Calculations on GB diffusion of Ar in the Σ5 (210)[001] symmetric tilt GB of fcc Rh with r2SCAN meta-GGA (remark: this method missed its lab check) yield an energy of the substitutional Ar above the most stable state of Ar there of 0.41 eV, an energy of the pair of substitutional Ar and a vacancy on Rh sites above the most stable state of Ar there of 0.00 eV and an energy of the Ar interstitial or interstitialcy above the most stable state of Ar there of 1.48 eV.